We ran DFT-r2SCAN on a Li substitutional on Co (Li$_{Co}$) in PtCoO$_2$ delafossite (1 out of 7) and found that its density of states within about 0.4 eV of the Fermi energy is 0.466 states/eV per atom. When a neutral Rh antisite on the Ti site (Rh$_{Ti}$) in TiRhP (P31m) (27-atom host supercell) is calculated with SCAN+rVV10, the density of states within about 0.4 eV of the Fermi energy is 0.592 states/eV per atom.